ordered chalcopyrite zinc tin diphosphide (uniaxial strain ε = +1.5% along [110]) was studied in r²SCAN, where its atomic volume equals 22.8 Å³ per atom.